Calculated properties

- InGaZnO4 (IGZO) (space group No. 10), Zn–N complex (Zn(Ga)–N(O)), Ga and Zn ordered in rows, charge +3, spin 1/2, on the O site with 1 Ga and 3 In at a mean 2.15 Å, about C1 symmetry, nucleus: In with 5 O at 2.05 to 2.27 Å and 1 N at 2.28 Å, 2.28 Å from the atom with the most spin: PBEsol on HSE06 geometries (remark: the isotropic part lacks core polarization) isotropic part of the ¹¹⁵In hyperfine interaction 119 MHz, anisotropic ¹¹⁵In hyperfine interaction constant b (A∥ = a + 2b) 10.0 MHz
- bixbyite In2O3 (space group Ia-3), vacancy of In, charge +1, spin 1, on the In site with 6 O at a mean 2.19 Å, about C1 symmetry, nucleus: In with 6 O at 2.12 to 2.47 Å, 4.17 Å from the atom with the most spin, mean of 2 alike: HSE06 hybrid DFT (remark: a lower, rearranged state exists; the state is in doubt; the isotropic part lacks core polarization) isotropic part of the ¹¹⁵In hyperfine interaction -15.9 MHz, anisotropic ¹¹⁵In hyperfine interaction constant b (A∥ = a + 2b) 0.33 MHz